Pt11In5 (space group P2/m), neutral Pt-on-In antisite (next to 12 Pt), 32-atom cell by GAM -> N(E) within ~0.4 eV of EF 0.633 states/eV per atom